Computed values

We ran PBEsol on HSE06 geometries on a Si dangling bond (backed by two Si and one Ge, a centre of the Pb family) (charge -1; 0.7 Å into the Si0.75Ge0.25 from the interface; nearest its centre are Si at 0.0 Å, Si at 2.3 Å and Si at 2.3 Å) in a stack of SiO<sub>2</sub>/Si<sub>0.75</sub>Ge<sub>0.25</sub>(001) system with the in-plane lattice parameter fixed to that of Si (remark: atoms' shifts narrowly missed their lab check; one small model of the interface; the alloy is an ordered stand-in) and found that its initial-state Si 2p XPS shift produced by the defect at a single atomic site 0.0 Å from its center is -1.02 eV, its initial-state Si 2p core-level shift (CLS) in binding energy due to the defect for a single atom at 2.3 Å from its centre (lower in value of 2 inequivalent sites there) is -0.59 eV, its defect-induced Si 2p XPS binding energy shift in the initial-state approximation for the one atom of the higher-valued of 2 types located 2.3 Å from the center of the defect is -0.50 eV, its initial-state Ge 2p XPS shift produced by the defect at a single atomic site 2.4 Å from its center is -0.51 eV, its initial-state O 1s XPS shift produced by the defect at a single atomic site 3.1 Å from its center is -0.54 eV and its initial-state O 1s core-level shift (CLS) in binding energy due to the defect for a single atom at 3.5 Å from its centre (lower in value of 2 inequivalent sites there) is -0.52 eV. We ran DFT-HSE06 on Tc incorporated on the Zr sublattice (Tc<sub>Zr</sub>) in m-ZrO<sub>2</sub> (spin magnetic moments of 1 and 2 μB in charge states -2 and -3, respectively) (remark: the spin is unsure; a lower electronic state was found; one charge is never the lowest (negative U); one vibration describes it poorly; the host also self-traps holes; such values missed their lab check) and found that its emission bandwidth at 0 K for hole capture by a center of charge -3 is 0.42 eV. When a Zn atom (bonded to 4 O; 2.48 Å from the defect) at interstitial H (charge -1; as a hydroxyl; nearest metals Zn at 2.5 Å, Ga at 2.5 Å, Zn at 2.6 Å, Zn at 2.7 Å and Zn at 3.0 Å) in a-GaZnO (Ga:Zn = 1:2) is calculated with HSE06 on r2SCAN geometries (remark: such values missed their lab check; a learned potential made the glass; metals trap two of the electrons, and in HSE06 such forms are almost never as stable as charge +1; includes a lasting rearrangement of the glass), the ⁶⁷Zn quadrupole coupling C_Q (eQV_zz/h) is 28.9 MHz. We ran PBEsol on HSE06 geometries on Mn incorporated on the Ga sublattice paired with Zn incorporated on the Ga sublattice (Mn<sub>Ga</sub>–Zn<sub>Ga</sub>) in hexagonal GaN (charge -1, spin 2, about Cs symmetry, nucleus: Ga with 4 N at 1.93 to 1.95 Å, 3.21 Å from the atom with the most spin, mean of 2 alike) (remark: the isotropic part lacks core polarization) and found that its ⁶⁹Ga isotropic hyperfine coupling is 18.9 MHz and its ⁶⁹Ga anisotropic hyperfine parameter b (A∥ = a + 2b) is 0.89 MHz. When an O atom (bonded to 3 In and 1 Zn; 2.80 Å from the defect) at an O vacancy with one H 2.1 Å away (charge -1; as H on metal; the missing O was bonded to 3 In; the metals nearest to the vacant site are In at 1.8 Å, In at 2.1 Å, In at 2.5 Å, In at 3.7 Å and In at 3.7 Å) in amorphous In-Ga-Zn-O (In:Ga:Zn = 3:1:2) is calculated with DFT-r2SCAN (remark: such values missed their lab check; a learned potential made the glass; the structure isn't a minimum in HSE06; it may ionize in a larger cell; metals trap two of the electrons, and in HSE06 such forms are almost never as stable as charge +1), the ¹⁷O QCC (C_Q) is -1.96 MHz and the asymmetry η<sub>Q</sub> of the quadrupole coupling tensor is 0.66. We ran transition-state theory with Eckart tunneling on ωB97M-V//ωB97X-D3(BJ) on the gas-phase protolysis InCp + N<sub>2</sub>H<sub>4</sub> → In(NH<sub>2</sub>NH) + CpH (remark: this method missed its lab check on rates) and found that its log10(k<sub>∞</sub>/cm³ molecule⁻¹ s⁻¹) at 100 °C is -29.0, its log10(k<sub>∞</sub>/cm³ molecule⁻¹ s⁻¹) at 200 °C is -25.7, its log10(k<sub>∞</sub>/cm³ molecule⁻¹ s⁻¹) at 300 °C is -23.5 and its log10(k<sub>∞</sub>/cm³ molecule⁻¹ s⁻¹) at 400 °C is -22.0. When polar Pca2₁ HfO<sub>2</sub> containing In on 6.25% of cation sites together with compensating O-site vacancies on 1.56% of O sites (uniform cation-plane-crossing switching path through Pbcm (oxygen crosses), (111) film, ε<sub>biax</sub> = -2%, one quasirandom Hf<sub>30</sub>In<sub>2</sub>O<sub>63</sub> cell) is calculated with r2SCAN+rVV10, the transition-state volume per cation is 32.25 Å^3 and the calculated energy gap (at the transition state) is 3.93 eV. We ran DFT-HSE06 on S on O's site next to a vacancy of Hf in monoclinic HfO2 (P21/c) (in its lowest form at each charge) (remark: not checked against measurements) and found that its lowest diagonal component of the elastic dipole tensor in its principal axes, for charge state -4 and a Fermi level at the valence band edge (positive if it swells the crystal) is 1.3 eV, its elastic dipole tensor, middle principal component, q = -4, E<sub>F</sub> at VBM, positive if the defect expands the lattice is 13.7 eV and its maximum eigenvalue of the elastic dipole tensor P<sub>ij</sub> for q = -4 and E<sub>F</sub> = E<sub>VBM</sub> (positive = expansive) is 24.5 eV.